formula  system  functional  remark  result
N on O's site in amorphous In-Ga-Zn oxide (In:Ga:Zn = 1:4:1)  at an O site originally bonded to Zn at 1.96 Å, Zn at 1.98 Å, Ga at 2.02 Å, In at 2.17 Å  HSE  a learned potential made the glass; not checked against measurements, and a related check on crystals missed; one site in one model  reaction energy of filling the O vacancy (negative if favourable) (from ½N2, charge 0 when empty and -1 when filled, Fermi level at the conduction band minimum) -0.28 eV; reaction energy of filling the O vacancy (negative if favourable) (from ½N2, charge +2 when empty and -1 when filled, Fermi level at the conduction band minimum) -0.63 eV
F on O's site in amorphous InGaZnO4 of low density (5.53 g/cm³)  at an O site originally bonded to In at 2.13 Å, In at 2.16 Å, In at 2.22 Å, In at 2.34 Å  HISS  a learned potential made the glass; not checked against measurements; one site in one model  reaction energy of filling the O vacancy (negative if favourable) (from ½F2, charge 0 when empty and +1 when filled, Fermi level at the conduction band minimum) -4.15 eV; reaction energy of filling the O vacancy (negative if favourable) (from ½F2, charge +2 when empty and +1 when filled, Fermi level at the conduction band minimum) -6.01 eV